Simulation summary

Sn2TaF9 (P-3m1)
functional: hybrid DFT (HSE06)
net magnetic moment: 0.00 μB/atom

SrZnP2 (I-4m2)
functional: r2SCAN+rVV10
net magnetic moment: 0.00 μB/atom

Be2KBr3Cl2 (C2, monoclinic)
functional: DFT-PBEsol
net magnetic moment: 0.00 μB/atom

GeBr5Cl (P1, triclinic)
functional: r2SCAN+rVV10
net magnetic moment: 0.00 μB/atom

GaLiSi2N4 (Pmn2_1, orthorhombic)
functional: r2SCAN+rVV10
net magnetic moment: 0.00 μB/atom

InSb2S4Cl (C2/m, monoclinic)
functional: r2SCAN+rVV10
net magnetic moment: 0.00 μB/atom

Zr5Li2Se8 (C2/m, monoclinic)
functional: DFT (r2SCAN)
net magnetic moment: 0.00 μB/atom

Re (R-3m)
functional: DFT (r2SCAN)
net magnetic moment: 0.00 μB/atom

Zr5Pb3O (P63/mcm)
functional: DFT (r2SCAN)
net magnetic moment: 0.00 μB/atom

ZnAc2O4 (I4/mmm, tetragonal)
functional: hybrid DFT (HSE06)
net magnetic moment: 0.00 μB/atom

CaWN3 (P1)
functional: DFT-PBEsol
net magnetic moment: 0.00 μB/atom

AlLuF6 (P2_1/c, monoclinic)
functional: DFT (r2SCAN)
net magnetic moment: 0.00 μB/atom

NaSrTl2 (Fm-3m)
functional: DFT-PBEsol
net magnetic moment: 0.00 μB/atom

Ti2ScNaO6 (P2_1/m, monoclinic)
functional: hybrid DFT (HSE06)
net magnetic moment: 0.00 μB/atom

Cu3Sn4Te2I7 (P3m1)
functional: HSE06+D3
net magnetic moment: 0.00 μB/atom

Pd3Ti (P6_3/mmc, hexagonal)
functional: DFT (r2SCAN)
net magnetic moment: 0.00 μB/atom